| compound | space group | case | theory | remark | result | experimental value |
|---|---|---|---|---|---|---|
| Ta3Nb5N8 | P3m1 | O substituting for N (site 1 of 8), 12.5% O | SCAN | - | density of states within about 0.4 eV of the Fermi level 0.183 states/eV per atom | - |
| GaBP<sub>2</sub> | P3m1 | - | SCAN | - | hole mass (harmonic mean over directions) 0.322 m_e | - |
| matlockite-type BaFCl | P4/nmm | - | GGA-PBEsol | - | lattice constant a 4.359 Å; lattice constant c 7.188 Å; density 4.663 g/cm³; mean distance to the nearest neighbour 2.815 Å; mean distance from Cl to its 18 nearest neighbours 3.666 Å | a = 4.394 Å (PbFCl type), density 4.51 g/cm³ (tetragonal, 291 K) |
| InAg<sub>3</sub>O<sub>2</sub> | Pmma | - | GGA-PBE | - | density of states within about 0.4 eV of the Fermi level 0.170 states/eV per atom | - |
| ScAlN<sub>2</sub> (11-20) | P-6m2 | 7.0 Å thin film | SCAN | - | ionization energy 3.50 eV | - |
| Sc<sub>2</sub>InAl<sub>2</sub>N<sub>5</sub> | Cm | neutral Al-site vacancy (VAl) (6-fold site), 30-atom supercell, referenced to the pure elements | r²SCAN | doubtful: it includes the strain energy of another functional's geometry | defect formation energy 7.74 eV | - |
| Mg<sub>6</sub>Zn<sub>6</sub>S<sub>5</sub>ClSe<sub>6</sub> | Cm | long dopant–dopant distance | CHGNet 0.3.0+D3(BJ) (machine-learned potential) | - | interaction energy of the pair (negative for attraction) -0.326 eV | - |
| Fe2P-type Pt2Ge | P-62m | (10-10) surface, 17.7 Å film | r²SCAN | - | density of states within about 0.2 eV of the Fermi level 0.257 states/eV per atom | - |
| lead bromide | Cmce | two-dimensional structure, 2-layer-thick film | rev-vdW-DF2 | - | ionization energy 7.07 eV | - |
| NaLiTa<sub>2</sub>O<sub>6</sub> | R3 | neutral Na-site vacancy (VNa), 40-atom supercell, referenced to the pure elements | GGA-PBEsol | - | defect formation energy 5.10 eV | - |
| Ba<sub>2</sub>PbTiO<sub>6</sub> | Fm-3m | - | GGA-PBE | - | calculated widest gap near the Fermi level 1.292 eV; calculated gap between filled and empty levels 1.292 eV | - |
| 2H-vanadium disulfide | P6<sub>3</sub>/mmc | two-dimensional structure, 2-layer-thick film | PBE+D3(BJ) | - | net moment 0.29 μB/atom | - |
| Cd<sub>2</sub>ZnSeTe<sub>2</sub> (11-20) | P3m1 | 6.6 Å thin film | HSE06@PBE | - | calculated band gap 2.25 eV | - |
| HfSnO<sub>4</sub> | C2/m | - | HSE06@PBE | - | calculated smallest direct gap 4.498 eV | - |
| TaMoSe<sub>4</sub> | Pmmn | - | PBE+D3(BJ) | - | energy of formation -0.73 eV/atom | - |
| PbCaTi2O6 | I-42m | - | SevenNet-l3i5+D3(BJ) (machine-learned potential) | - | volume 11.7 Å³/atom | - |
| TaSnTe<sub>4</sub> | P2/m | - | vdW-DF-cx | - | density of states within about 0.2 eV of the Fermi level 0.428 states/eV per atom | - |
| HfTaSi | Amm2 | - | PET-MAD-S 1.6 (machine-learned potential) | - | energy of formation -0.31 eV/atom | - |
| Ge4SSeTe2 | #6 | - | GLLB-SC | - | calculated smallest direct gap 1.104 eV | - |
| Bi<sub>3</sub>SbS<sub>4</sub>Br<sub>4</sub> | Pm | - | PBE+D3(BJ) | - | volume 26.6 Å³/atom | - |
| FeNi<sub>2</sub>Zn | Pmmm | - | MACE-MPA-0 (machine-learned potential) | - | energy of formation -0.11 eV/atom | - |
| SnPtS<sub>4</sub> | C2/m | two-dimensional structure, 2-layer-thick film | PBE+D3(BJ) | - | cleavage energy 0.40 J/m2 | - |
| InGa<sub>2</sub>AlAs<sub>4</sub> | R3m | neutral In-site vacancy (VIn), 32-atom supercell | GGA-PBE | - | mean outward shift of the defect site's first shell of neighbours -0.321 Å; largest shift of a host atom 0.391 Å | - |
| InAl<sub>3</sub>As<sub>4</sub> (010) | Cm | 4.1 Å thin film | LDA | - | ionization energy 5.56 eV | - |